DFT results

According to transition-state theory on RPBE//r2SCAN+rVV10, the reaction O-Ru(EtCp)* + O3 → O-Ru(EtCpO3)* (oxidant's insertion; following O-H* + Ru(EtCp)(dmpd) → O-Ru(EtCp)* + Hdmpd; the grafted Ru is bonded to one O and one OH of the surface; dmpd = 2,4-dimethylpentadienyl) on α-cristobalite SiO2(101) with 4.9 single silanols per nm² (1.63 nm² cell) (remark: not checked against measurements; a spin crossing wasn't calculated; its electronic state is in doubt; one determinant describes ozone poorly) has a log₁₀ of the rate of crossing the barrier from the gas, per free site, in s⁻¹, at p = 1 Torr and T = 200 °C of -3.1, a log₁₀ of the rate of crossing the barrier from the gas, per free site, in s⁻¹, at p = 1 Torr and T = 300 °C of -2.2 and a log₁₀ of the rate of crossing the barrier from the gas, per free site, in s⁻¹, at p = 1 Torr and T = 400 °C of -1.5.
At the transition-state theory on rev-vdW-DF2//r2SCAN+rVV10 level, the reaction GeH4(g) → GeH3* + H* (dissociative adsorption) at the two atoms of one dimer (bare Ge and bare Ge) on adsorbate-free Si(001)-(2×1) (surface cell area 2.36 nm²) (remark: r2SCAN+rVV10 missed its lab check on barriers) shows a log₁₀ of the rate of crossing the barrier from the gas, per free site, in s⁻¹, at p = 1 Torr and T = 400 °C of 0.7, a log₁₀ of the rate of crossing the barrier from the gas, per free site, in s⁻¹, at p = 1 Torr and T = 600 °C of 1.3, a log₁₀ of the rate of crossing the barrier from the gas, per free site, in s⁻¹, at p = 1 Torr and T = 800 °C of 1.7, a log₁₀ of the rate of crossing the barrier from the gas, per free site, in s⁻¹, at p = 1 Torr and T = 1000 °C of 2.1, a log10 k_ads→TS (k in s⁻¹) at 400 °C of 7.7 and a log10 k_ads→TS (k in s⁻¹) at 600 °C of 8.8.
At the transition-state theory on HSE06-D3(BJ)//r2SCAN+rVV10 level, the etch step (*O)(*Si)(*SiF)SiF + HF(g) → (*Si)(*SiF)SiF2···*OH (HF adding across the Si-O back bond; O inserted in one of its back bonds) on F-Si(100) surface (2×1, 1 F on each dimer atom) (1.18 nm² supercell) (remark: r2SCAN+rVV10 missed its lab check on barriers) shows a base-10 logarithm of the reaction rate in s⁻¹ per unoccupied site, starting from the gaseous reactant at 1 Torr and 25 °C of -11.6, a base-10 logarithm of the reaction rate in s⁻¹ per unoccupied site, starting from the gaseous reactant at 1 Torr and 250 °C of -5.5, a base-10 logarithm of the reaction rate in s⁻¹ per unoccupied site, starting from the gaseous reactant at 1 Torr and 600 °C of -2.2, a log10 of the elementary-step rate constant in s⁻¹ from the adsorbed state at T = 25 °C of -7.4, a log10 of the elementary-step rate constant in s⁻¹ from the adsorbed state at T = 250 °C of 0.8 and a log10 of the elementary-step rate constant in s⁻¹ from the adsorbed state at T = 600 °C of 5.2.
At the transition-state theory on RPBE//r2SCAN+rVV10 level, the etch step (*C)3SiH + H2O(g) → (*C)2SiH(OH) + *CH (H2O breaking the Si-C back bond) on H-terminated 4H-SiC(0001) (one H per surface Si atom) (0.98 nm² supercell) (remark: r2SCAN+rVV10 missed its lab check on barriers; on the hexagonally stacked one of this polytype's two terraces) shows a base-10 logarithm of the reaction rate in s⁻¹ per unoccupied site, starting from the gaseous reactant at 1 Torr and 25 °C of -45.1, a base-10 logarithm of the reaction rate in s⁻¹ per unoccupied site, starting from the gaseous reactant at 1 Torr and 250 °C of -24.9 and a base-10 logarithm of the reaction rate in s⁻¹ per unoccupied site, starting from the gaseous reactant at 1 Torr and 600 °C of -14.0.
At the transition-state theory on rev-vdW-DF2//r2SCAN+rVV10 level, the reaction PH3(g) → PH2* + H* (dissociative adsorption; PH2 goes to the Al atom and H to the As atom) at two bonded surface atoms (bare Al and bare As) on clean AlAs(110) surface (surface cell area 1.36 nm²) (remark: r2SCAN+rVV10 missed its lab check on barriers) shows a log₁₀ of the rate of crossing the barrier from the gas, per free site, in s⁻¹, at p = 1 Torr and T = 400 °C of -1.0, a log₁₀ of the rate of crossing the barrier from the gas, per free site, in s⁻¹, at p = 1 Torr and T = 550 °C of -0.3, a log₁₀ of the rate of crossing the barrier from the gas, per free site, in s⁻¹, at p = 1 Torr and T = 700 °C of 0.2, a log10 k_ads→TS (k in s⁻¹) at 400 °C of 3.2, a log10 k_ads→TS (k in s⁻¹) at 550 °C of 4.9 and a log10 k_ads→TS (k in s⁻¹) at 700 °C of 6.1.
According to transition-state theory on ωB97M-V//r2SCAN+rVV10, the reaction H2(g) → H* + H* (dissociative adsorption; H goes to the Al adatom and H to the N rest atom) at an adatom and the nearest rest atom (bare Al and bare N) on clean AlN(000-1)-(2×2) with Al adatoms (surface cell area 1.00 nm²) (remark: r2SCAN+rVV10 missed its lab check on barriers) has a log₁₀ of the rate of crossing the barrier from the gas, per free site, in s⁻¹, at p = 1 Torr and T = 1100 °C of 2.4, a log₁₀ of the rate of crossing the barrier from the gas, per free site, in s⁻¹, at p = 1 Torr and T = 1350 °C of 2.6 and a log₁₀ of the rate of crossing the barrier from the gas, per free site, in s⁻¹, at p = 1 Torr and T = 1600 °C of 2.8.
At the transition-state theory on RPBE//r2SCAN+rVV10 level, the reaction N-SiH2Cl* + NH2 → N-SiHCl* + NH3 (hydrogen abstraction by a radical; following N-H* + SiH2Cl2 → N-SiH2Cl* + HCl; the grafted Si is bonded to one NH of the surface) on β-Si3N4(0001) with respective NH2 and NH surface densities of 6.0 and 6.0 nm⁻² (1.50 nm² surface cell) (remark: not checked against measurements) shows a base-10 logarithm of the forward reaction rate (s⁻¹ per vacant site) for the gaseous reactant at 1 Torr and 100 °C of 2.6, a base-10 logarithm of the forward reaction rate (s⁻¹ per vacant site) for the gaseous reactant at 1 Torr and 200 °C of 2.7, a base-10 logarithm of the forward reaction rate (s⁻¹ per vacant site) for the gaseous reactant at 1 Torr and 300 °C of 2.9 and a base-10 logarithm of the forward reaction rate (s⁻¹ per vacant site) for the gaseous reactant at 1 Torr and 400 °C of 3.0.
According to transition-state theory on RPBE//r2SCAN+rVV10, the reaction PH3(g) → PH2* + H* (dissociative adsorption; PH2 goes to the Si atom and H to the Sb atom) at the two atoms of one dimer (bare Si and bare Sb) on adsorbate-free Si(001)-(2×1) (surface cell area 2.36 nm²) (remark: r2SCAN+rVV10 missed its lab check on barriers) has a log₁₀ of the rate of crossing the barrier from the gas, per free site, in s⁻¹, at p = 1 Torr and T = 400 °C of -2.9, a log₁₀ of the rate of crossing the barrier from the gas, per free site, in s⁻¹, at p = 1 Torr and T = 600 °C of -1.6, a log₁₀ of the rate of crossing the barrier from the gas, per free site, in s⁻¹, at p = 1 Torr and T = 800 °C of -0.8 and a log₁₀ of the rate of crossing the barrier from the gas, per free site, in s⁻¹, at p = 1 Torr and T = 1000 °C of -0.2.
At the transition-state theory on HSE06-D3(BJ)//r2SCAN+rVV10 level, the reaction Si2H6(g) → Si2H5* + H* (dissociative adsorption; Si2H5 goes to the P atom and H to the Si atom) at the two atoms of one dimer (bare Si and bare P) on clean Si(001)-2×1 (2.36 nm² cell) (remark: r2SCAN+rVV10 missed its lab check on barriers; its electronic state is in doubt) shows a log₁₀ of the rate of crossing the barrier from the gas, per free site, in s⁻¹, at p = 1 Torr and T = 400 °C of 2.2, a log₁₀ of the rate of crossing the barrier from the gas, per free site, in s⁻¹, at p = 1 Torr and T = 600 °C of 2.1, a log₁₀ of the rate of crossing the barrier from the gas, per free site, in s⁻¹, at p = 1 Torr and T = 800 °C of 2.1, a log₁₀ of the rate of crossing the barrier from the gas, per free site, in s⁻¹, at p = 1 Torr and T = 1000 °C of 2.2, a log10 k_ads→TS (k in s⁻¹) at 400 °C of 7.5 and a log10 k_ads→TS (k in s⁻¹) at 600 °C of 8.5.
At the transition-state theory on HSE06-D3(BJ)//r2SCAN+rVV10 level, the reaction CBr4(g) → CBr3* + Br* (dissociative adsorption; CBr3 goes to the P atom and Br to the In atom) at two top atoms that surface each other across a trough (bare In and bare P) on clean InP(110) surface (surface cell area 1.47 nm²) (remark: r2SCAN+rVV10 missed its lab check on barriers) shows a log₁₀ of the rate of crossing the barrier from the gas, per free site, in s⁻¹, at p = 1 Torr and T = 400 °C of 3.8, a log₁₀ of the rate of crossing the barrier from the gas, per free site, in s⁻¹, at p = 1 Torr and T = 550 °C of 3.6, a log₁₀ of the rate of crossing the barrier from the gas, per free site, in s⁻¹, at p = 1 Torr and T = 700 °C of 3.5, a log10 k_ads→TS (k in s⁻¹) at 400 °C of 9.3, a log10 k_ads→TS (k in s⁻¹) at 550 °C of 10.1 and a log10 k_ads→TS (k in s⁻¹) at 700 °C of 10.7.
According to transition-state theory on HSE06-D3(BJ)//r2SCAN+rVV10 with a ωB97M-V cluster correction, the etch step (*Ge)2GeF2 + HF(g) → (*Ge)GeF3 + *GeH (HF breaking the Ge-Ge back bond; once the site has reacted with 1 HF) on H-Ge(100) surface (2×1, 1 H on each dimer atom) (1.28 nm² supercell) (remark: r2SCAN+rVV10 missed its lab check on barriers) has a base-10 logarithm of the reaction rate in s⁻¹ per unoccupied site, starting from the gaseous reactant at 1 Torr and 25 °C of -24.2, a base-10 logarithm of the reaction rate in s⁻¹ per unoccupied site, starting from the gaseous reactant at 1 Torr and 250 °C of -12.4, a base-10 logarithm of the reaction rate in s⁻¹ per unoccupied site, starting from the gaseous reactant at 1 Torr and 600 °C of -6.1, a log10 of the elementary-step rate constant in s⁻¹ from the adsorbed state at T = 25 °C of -20.8, a log10 of the elementary-step rate constant in s⁻¹ from the adsorbed state at T = 250 °C of -6.4 and a log10 of the elementary-step rate constant in s⁻¹ from the adsorbed state at T = 600 °C of 1.3.
According to transition-state theory on RPBE//r2SCAN+rVV10, the etch step *TiF2 + HF(g) → *TiF2-F + H (on 1 O) (HF splitting its H-F bond) on fluorinated rutile TiO2(110) surface with 5.2 terminal and 5.2 bridging F atoms per nm² (site with one Ti having initial d(Ti–O) = 1.86, 1.90, 1.90, 2.02 Å and d(Ti–F) = 1.97, 1.97 Å, cell area 1.15 nm²) (remark: not checked against measurements; sensitive to the slab's thickness; the surface is metastable, as it has a lower form) has a log10 of the rate per vacant site in s⁻¹ for barrier crossing from the gas phase, 1 Torr and 25 °C of -25.2, a log10 of the rate per vacant site in s⁻¹ for barrier crossing from the gas phase, 1 Torr and 250 °C of -13.5 and a log10 of the rate per vacant site in s⁻¹ for barrier crossing from the gas phase, 1 Torr and 600 °C of -7.3.